Simulation summary

Within SevenNet-l3i5 (machine-learned potential), CoPdGe in P-62m is found to have an elastic constant C44 of 51.78 GPa. Within PBE, rhombohedral PbSnSSe in R3m, rhombohedral is found to have an elastic constant C44 of 28.00 GPa, a Poisson's ratio (Hill average) of 0.259, a longitudinal speed of sound in a polycrystal of 3.346 km/s, a transverse speed of sound in a polycrystal of 1.907 km/s and an elastic Debye temperature of 208.4 K. Within PET-OMat-S (machine-learned potential), rhombohedral HfMoVC2 in R3m, rhombohedral is found to have an elastic constant C44 of 96.57 GPa, a Poisson's ratio (Hill average) of 0.275, a longitudinal speed of sound in a polycrystal of 6.258 km/s, a transverse speed of sound in a polycrystal of 3.484 km/s and an elastic Debye temperature of 503.0 K. Within LDA, trigonal MgSnN2 (magnesium tin nitride) in P3m1, trigonal (remark: doubtful) is found to have an elastic constant C44 of 55.86 GPa, a Poisson's ratio (Hill average) of 0.280, a longitudinal speed of sound in a polycrystal of 6.405 km/s, a transverse speed of sound in a polycrystal of 3.544 km/s and an elastic Debye temperature of 491.4 K. AlSc4N5 in R-3m was studied in PET-OMat-S (machine-learned potential), where its elastic constant C44 equals 131.3 GPa, its Poisson's ratio (Hill average) equals 0.217, its longitudinal speed of sound in a polycrystal equals 9.561 km/s, its transverse speed of sound in a polycrystal equals 5.751 km/s and its elastic Debye temperature equals 853.6 K. Within PBEsol, tetragonal Sc5InN6 in P4/mmm, tetragonal is found to have an elastic constant C44 of 149.7 GPa, a Poisson's ratio (Hill average) of 0.212, a longitudinal speed of sound in a polycrystal of 8.848 km/s, a transverse speed of sound in a polycrystal of 5.347 km/s and an elastic Debye temperature of 780.9 K. rhombohedral Cd4HgSe5 in R3m, rhombohedral was studied in Stillinger-Weber (force field), where its elastic constant C44 equals 25.83 GPa. NaCl-type lanthanum monosulfide was studied in PBE, where its elastic constant C44 equals 23.99 GPa, its Poisson's ratio (Hill average) equals 0.284, its longitudinal speed of sound in a polycrystal equals 4.920 km/s, its transverse speed of sound in a polycrystal equals 2.701 km/s and its elastic Debye temperature equals 304.9 K. When it is measured, the Debye temperature is 276 K (NaCl type, calorimetric, from specific heat at helium temperatures). Within PBEsol, rock-salt LuS in Fm-3m is found to have an elastic constant C44 of 22.27 GPa, a Poisson's ratio (Hill average) of 0.308, a longitudinal speed of sound in a polycrystal of 4.433 km/s, a transverse speed of sound in a polycrystal of 2.334 km/s and an elastic Debye temperature of 292.7 K. Within PBEsol, LuHgSn in F-43m is found to have an elastic constant C44 of 1.50 GPa, a Drude plasma energy (mean over directions) of 5.160 eV, a resistivity times mean free path, ρλ (mean over directions) of 12.33 10⁻¹⁶ Ω m², a Poisson's ratio (Hill average) of 0.483, a longitudinal speed of sound in a polycrystal of 2.522 km/s and a transverse speed of sound in a polycrystal of 0.451 km/s. Within SevenNet-0 (machine-learned potential), hexagonal ZrSi2C3 in P63mc, hexagonal is found to have an elastic constant C44 of 36.00 GPa, a Poisson's ratio (Hill average) of 0.346, a longitudinal speed of sound in a polycrystal of 8.315 km/s, a transverse speed of sound in a polycrystal of 4.037 km/s and an elastic Debye temperature of 584.9 K. cubic Au4NBr in P-43m, cubic was studied in PBEsol, where its elastic constant C44 equals 3.35 GPa, its Poisson's ratio (Hill average) equals 0.482, its longitudinal speed of sound in a polycrystal equals 2.719 km/s, its transverse speed of sound in a polycrystal equals 0.509 km/s and its elastic Debye temperature equals 61.81 K.